Simulation summary

## zirconium grain boundary diffusion in fcc copper at the Σ9 (221)[1-10] symmetric tilt GB
RPBE results
remark: the same calculation in r2SCAN missed its lab check
migration barrier of the pair of substitutional Zr and a vacancy on Cu sites (along [1-10]): 0.83 eV
migration barrier of the Zr interstitial or interstitialcy (along [11-4]): 0.95 eV